PBEsol run on (110) superlattice composed of the perovskites SrTiO3 and LaAlO3, 2 and 2 cation planes in turn, stress-free, space group P2/m, pseudocubic axes a ≤ b, single domain at 0 K and fixed strain (remark: the same calculation in r2SCAN+rVV10 missed its lab check; omits the quantum motion that keeps real SrTiO3 non-polar) finished: mean static relative permittivity = 53.1, out-of-plane static dielectric constant = 51.6, static κ along the a axis = 46.8, static dielectric constant along b = 46.7, total (ionic + electronic) dielectric constant in the c direction = 65.8
r²SCAN run on monoclinic (P21/c) Hf0.5Zr0.5O2 with Al on 6.25% of the cation sites, Y on 6.25% of the cation sites and compensating vacancies on 3.12% of the O sites, stress-free, one quasi-random Hf14Zr14Al2Y2O62 cell finished: mean static relative permittivity at constant strain = 18.3, minimum principal value of the static relative permittivity tensor at fixed strain = 15.9, intermediate principal low-frequency dielectric constant at constant strain, ionic plus electronic = 19.0, highest principal static relative permittivity at constant strain = 20.1
r²SCAN run on Pca2₁ HfO2 with an uncompensated oxygen-vacancy concentration of 1.56% of the O sublattice, (001) film, ε_biaxial = -2%, Hf32O63 per cell (remark: not checked against measurements) finished: mean static relative permittivity at constant strain = 20.2, κ along the surface normal of the film (static, fixed strain) = 21.1, mean electronic dielectric constant = 4.88, static dielectric tensor component ε11 at fixed strain, with 1 along the long axis a = 18.0, low-frequency dielectric constant along [010], clamped cell = 21.4, κ along the polar axis c (static, fixed strain) = 21.1
PBEsol run on rutile TiO2, (110) film clamped to the lattice of WO2, space group Imma, the ideal rutile cell's axes a ≤ b, single domain at 0 K and fixed strain (remark: the same calculation in r2SCAN+rVV10 missed its lab check; undoped rutile TiO2 comes out much too soft) finished: mean static relative permittivity = 65.9, out-of-plane static dielectric constant = 75.7, static κ along the a axis = 53.4, static dielectric constant along b = 53.4, total (ionic + electronic) dielectric constant in the c direction = 90.9